a PtAl(110) (P2_13)/Ti3Se4(10-10) (P6_3/m) stack was studied in r2SCAN+rVV10, where its shortest interatomic distance across the interface equals 2.48 Å and its Φ(PtAl) − Φ(Ti3Se4) equals 1.09 eV.

Within r2SCAN+rVV10, Na(110) bonded to LaScO3(001) is found to have an interface distance d_int of 2.09 Å.

Pt3Sn(111) bonded to Zr-terminated SrZrO3(010) was studied in r2SCAN+rVV10 (remark: this method failed a lab check: a work of adhesion's change between two substrates), where its interface separation energy equals 1.18 J m⁻², its adhesion work (no more than twice the surface energy of the metal) equals 1.18 J m⁻² and its Young–Dupré contact angle equals 108 degrees.

Within r2SCAN, Hf3Si2 on Si(001), with segregated Pt is found to have an interfacial energy of 0.52 J m⁻².

Within r2SCAN+rVV10, a Co(100) (Fm-3m)/HfO2(001) (P4_2/nmc) stack is found to have a shortest interatomic distance across the interface of 2.05 Å and an interfacial dipole of -0.18 eV.

an InGaP2 channel with an amorphous SiO0.8N0.8 dielectric was studied in r2SCAN (remark: a learned potential made the glass; this method failed its lab check), where its mass density of the insulator equals 2.489 g/cm3 and its insulator ε∞ equals 2.884.

Within r2SCAN+rVV10 with HSE06 band edges, Li3TaO4(001) (C2/c) on a CuCrO2(1-102) (R-3m) substrate is found to have a valence band step from CuCrO2 to Li3TaO4 of -2.22 eV and a conduction band step from CuCrO2 to Li3TaO4 of 0.67 eV.

Ra(100) (Im-3m) on a SiO2(100) (I-42d) substrate was studied in r2SCAN+rVV10 with HSE06 band edges (remark: this method failed a lab check: a barrier's change between two metals on one substrate), where its Schottky barrier to the conduction band equals 1.18 eV and its Schottky barrier to the valence band equals 6.64 eV.

Within r2SCAN with HSE06 band edges, amorphous HfO2 with a CrRh overlayer (remark: a learned potential made the glass; doubtful) is found to have a Schottky barrier to the valence band of 3.531 eV.

Within r2SCAN, Se in place of As at the interface of AlAs on GaAs(001) (0.78×10¹⁴ per cm²) is found to have an E_seg (relative to bulk GaAs) of -0.07 eV and an E_seg (relative to bulk AlAs) of 0.04 eV.

the β-Ga2O3(010)/Zr interface was studied in r2SCAN, where its interfacial energy equals -3.40 J m⁻².

Within r2SCAN+rVV10, a ScAl3N4(010) (Cm) [wurtzite (11-20)]/CuGaS2(101) (I-42d) stack is found to have a work of separation per unit area of 1.08 J m⁻², a shortest interatomic distance across the interface of 1.90 Å and an interfacial dipole of -1.43 eV.

Within r2SCAN with HSE06 band edges, amorphous HfSiO4 with a crystalline MoNi overlayer, with 2 interfacial O atoms per nm² (remark: a learned potential made the glass; doubtful) is found to have a Schottky barrier to the valence band of 4.306 eV.

Within r2SCAN, the β-Ga2O3(100)/Pt3Sn interface is found to have an interfacial energy of 1.69 J m⁻².

Within r2SCAN+rVV10 with HSE06 band edges, AgScO2(01-12) (R-3m) on a LiF(100) (Fm-3m) substrate is found to have a valence band step from LiF to AgScO2 of 4.17 eV and a conduction band step from LiF to AgScO2 of -4.16 eV.

R-3m CdCN2(01-12) on Pbca HfO2(010) was studied in r2SCAN+rVV10 with HSE06 band edges, where its valence band step from HfO2 to CdCN2 equals 1.95 eV and its conduction band step from HfO2 to CdCN2 equals -0.46 eV.

a VB(001) (Cmcm)/CaB2O4(001) (Pbcn) stack was studied in r2SCAN+rVV10 (remark: this method failed a lab check: work of separation), where its work of separation per unit area equals 1.28 J m⁻².

Within r2SCAN+rVV10, a MnAs(10-10) (P6_3/mmc)/SrNb2O6(010) (P2_1/c) stack (remark: this method failed a lab check: work of separation) is found to have a work of separation per unit area of 0.55 J m⁻².

a LaH2(110) (Fm-3m)/BiTi8O7(010) (Cmmm) stack was studied in r2SCAN+rVV10, where its work of separation per unit area equals 1.20 J m⁻², its shortest interatomic distance across the interface equals 1.94 Å and its Φ(LaH2) − Φ(BiTi8O7) equals -1.37 eV.

V3B4(001) (Immm) on a SnF3(100) (Fm-3m) substrate was studied in r2SCAN+rVV10 with HSE06 band edges (remark: this method failed a lab check: a barrier's change between two metals on one substrate), where its Schottky barrier to the conduction band equals 0.35 eV and its Schottky barrier to the valence band equals 3.62 eV.

a GaN channel with an amorphous B0.8Hf0.2O1.37N0.15 dielectric was studied in dielectric-dependent PBE0 (remark: a learned potential made the glass), where its calculated insulator band gap equals 7.990 eV.

Within r2SCAN+rVV10, a RuAl(110) (Pm-3m)/AlSb(110) (F-43m) stack (remark: this method failed a lab check: work of separation) is found to have a work of separation per unit area of 2.51 J m⁻².

Within r2SCAN+rVV10 with HSE06 band edges, GeS on BiOI is found to have a conduction band step from BiOI to GeS of 1.674 eV.

Within HSE06, Fe in place of Al, Ga or In at the interface of In0.5Al0.5P on In0.5Ga0.5P(001) (1.55×10¹⁴ per cm²) is found to have an energy for Ga-site substitution in the In0.5Ga0.5P interior with respect to the main interfacial site of 0.00 eV, an energy of the Ga-site substitutional defect in the fourth atomic layer on the In0.5Ga0.5P side, relative to the primary interface site of 0.00 eV, an E_rel (Ga site, In0.5Ga0.5P atomic layer 2, main interface site = 0) of 0.00 eV and an energy for Al-site substitution in the In0.5Al0.5P interior with respect to the main interfacial site of 0.05 eV.

Within r2SCAN+rVV10 with HSE06 band edges, BeTe(110) (F-43m) on a Ga2AsP(100) (P-4m2) [zincblende (110)] substrate (remark: not checked against measurements) is found to have a valence band step from Ga2AsP to BeTe of -0.06 eV and a conduction band step from Ga2AsP to BeTe of 0.56 eV.

a ZrO2(100) (P4_2/nmc)/InPO4(011) (Cmcm) stack was studied in r2SCAN+rVV10, where its work of separation per unit area equals 1.15 J m⁻², its shortest interatomic distance across the interface equals 2.03 Å and its interfacial dipole equals -1.26 eV.

Within r2SCAN+rVV10, a BaGeF6(11-20) (R-3m)/SrCuAs(0001) (P6_3/mmc) stack is found to have a work of separation per unit area of 1.12 J m⁻², a shortest interatomic distance across the interface of 2.29 Å and an interfacial dipole of 0.90 eV.

Within r2SCAN+rVV10, an Y2C3(110) (I-43d)/V3Sn(110) (Pm-3n) stack is found to have a work of separation per unit area of 4.20 J m⁻², a shortest interatomic distance across the interface of 1.92 Å and a Φ(Y2C3) − Φ(V3Sn) of -1.12 eV.

SrZnF4(101) (I4_1/a) on a ScNbO4(010) (P2/c) substrate was studied in r2SCAN+rVV10 with HSE06 band edges, where its valence band step from ScNbO4 to SrZnF4 equals -1.25 eV and its conduction band step from ScNbO4 to SrZnF4 equals 1.27 eV.

amorphous Nb0.6Dy0.4O2.1 on 4H-SiC was studied in dielectric-dependent PBE0 (remark: a learned potential made the glass; 4f levels left out), where its calculated insulator band gap equals 5.208 eV.

Within r2SCAN+rVV10, CuPd(110) bonded to β-silicon nitride-structured Si3N4(0001) is found to have an interface distance d_int of 1.45 Å.

Cu(001) on B-ended NbB2(0001) (aluminium diboride structure) was studied in r2SCAN+rVV10, where its interface separation energy equals 3.40 J m⁻², its adhesion work (no more than twice the surface energy of the metal) equals 3.40 J m⁻², its Young–Dupré contact angle equals 47 degrees and its interface distance d_int equals 1.76 Å.